Computed values

3C-silicon carbide by Vashishta (force field) => energy relative to the P3m1 phase -9.69 meV/atom
SnGe in F-43m by GGA-PBE => energy relative to the P3m1 phase -45.62 meV/atom
ordered ZnS0.5Se0.5 in P-4m2 by GGA-PBEsol => energy relative to the P3m1 phase -4.21 meV/atom
Pb2STe in P4/mmm by GGA-PBE (remark: doubtful: it includes the strain energy of another functional's geometry) => energy relative to the P3m1 phase 13.64 meV/atom
L10 FePd in P4/mmm by PET-OMat-S (machine-learned potential) => energy relative to the P3m1 phase -63.38 meV/atom
wurtzite germanium carbide in P6_3mc, initialized in the wurtzite phase by r2SCAN+SOC => energy relative to the P3m1 phase 3.56 meV/atom
InGaSe2 in I4cm by r2SCAN+rVV10 (remark: doubtful: it includes the strain energy of another functional's geometry) => energy relative to the P3m1 phase 14.41 meV/atom
PtCu in Pm-3m by revPBE (remark: doubtful: it includes the strain energy of another functional's geometry) => energy relative to the P3m1 phase 17.26 meV/atom
cubic perovskite LaScO3 in Pm-3m by GGA-PBE (remark: doubtful) => energy relative to the P3m1 phase 7.64 meV/atom
InAlN2 in I-42d by GGA-PBE => energy relative to the P3m1 phase -91.79 meV/atom
ordered Si0.5Ge0.5 in P6_3/mmc by r2SCAN meta-GGA (remark: doubtful: it includes the strain energy of another functional's geometry) => energy relative to the P3m1 phase 454.4 meV/atom
ordered Cd0.5Hg0.5Se in P-4m2 by Stillinger-Weber (force field) => energy relative to the P3m1 phase -0.05 meV/atom
ordered CdSe0.5Te0.5 in P-4m2 by Stillinger-Weber (force field) => energy relative to the P3m1 phase -6.38 meV/atom
Y3ScO6 in Cmc2_1 by GGA-PBEsol => energy relative to the P3m1 phase -31.51 meV/atom
CuAu-ordered In0.5Ga0.5Sb by MACE-MPA-0 (machine-learned potential) => energy relative to the P3m1 phase -7.89 meV/atom
sphalerite (zinc sulfide) by GGA-PBE => energy relative to the P3m1 phase -0.70 meV/atom
ordered Sc0.5Al0.5N in I4_1/amd by optB86b-vdW (remark: doubtful: it includes the strain energy of another functional's geometry) => energy relative to the P3m1 phase -59.39 meV/atom
ordered Mg0.75Zn0.25O in Pm-3m by GGA-PBEsol (remark: doubtful: it includes the strain energy of another functional's geometry) => energy relative to the P3m1 phase -78.02 meV/atom
NaSbTe2 in R-3m by DFT-LDA (remark: doubtful: it includes the strain energy of another functional's geometry) => energy relative to the P3m1 phase -178.8 meV/atom
CoZnO2 in R-3m, started as R-3m by r2SCAN meta-GGA (remark: not the ground state; doubtful: it includes the strain energy of another functional's geometry) => energy relative to the P3m1 phase 61.67 meV/atom